| Formula | Symmetry | Theory | Result |
|---|---|---|---|
| PtSrO3 | P6_322 | hybrid DFT (HSE06) | density 7.148 g/cm3; average nearest-neighbor distance ⟨d_NN⟩ 2.122 Å; cell parameter a 5.667 Å; unit-cell parameter c 5.524 Å; mean bond length between the Sr site and its 6 nearest neighbours 2.537 Å |
| MgCdCl2 | P63/mmc | optB86b-vdW | structural energy difference relative to the R-3m form 0.03 meV/atom |
| Mn4AuC2As | P-6m2 | DFT (PBEsol) | magnetization M 1.01 Bohr magnetons per atom |
| Au4ScAs2 | P4_2/mnm | DFT-LDA | density of states within about 0.4 eV of the Fermi energy 0.393 states/eV per atom |